Calculated properties

crystal; symmetry; case; theory; remark; result
Ti₇WO₁₆; P1; -; r2SCAN; -; net magnetic moment μ 0.1 μ_B/atom
Sc₈RuPtPd₄Zn₂; C2/m; -; SG4; -; density of states within about 0.4 eV of the Fermi energy 0.653 states/eV per atom
CdIn₂SnAs₂P₂; Fmm2; -; PET-OMat-S (machine-learned potential); -; volume per atom 28 A^3/atom
InGaS₃; Cc; -; PET-OMat-S+D3(BJ) (machine-learned potential); -; "Voigt–Reuss–Hill shear modulus 18.86 GPa; Young's modulus (Voigt–Reuss–Hill average) 47.05 GPa; largest normal-mode wavenumber at the simulation cell's Brillouin-zone center 380.4 cm^-1; Hill-averaged Poisson ratio 0.247; aggregate compressional wave velocity VP 3.775 km/s; S-wave velocity of the polycrystalline material 2.187 km/s"
ZrNbW₄; F-43m; scandium-for-zirconium substitution (Sc_Zr), 1/4 substitution; MS1; -; density of states within about 0.4 eV of the Fermi energy 0.497 states/eV per atom
PbSnSTe; P-1; neutral sulfur antisite on the tin site (S_Sn), 32-atom cell, chemical potentials of the pure elements; r2SCAN+SOC; doubtful: it includes the strain energy of another functional's geometry; energy of formation 1.3 eV
Hf₂Nb₃TiC₆; C2/m; (100) facet, film 14.3 angstroms in thickness; vdW-DF-C09; -; vacuum work function 3.4 eV
La₂RuNi₃; R-3m; yttrium-for-lanthanum substitution (Y_La), 1/8 substitution; r2SCAN; -; density of states within about 0.4 eV of the Fermi energy 0.780 states/eV per atom
ordered Mg₀.₅Hg₀.₅Te; I-42d; (110) facet, film 6.8 angstroms in thickness; HISS; -; theoretical Eg (direct) 2.534 eV
MgIn₈; I4/mmm; -; SOGGA; doubtful; density of states within about 0.4 eV of the Fermi energy 0.470 states/eV per atom
LaInPo2; Amm2; (010) surface, 8.9 Å film; vdW-DF; -; surface energy σ 0.5 J m-2
Ba3NbFe2O9; P-3m1; Rh substituting for Fe, 1 in 4; PBEsol; -; "density of states within about 0.4 eV of the Fermi energy 0.246 states/eV per atom; spin polarization near the Fermi level -33.80 %; net spin magnetization integrated over the cell 13 μB; largest on-site spin moment 3.604 μB"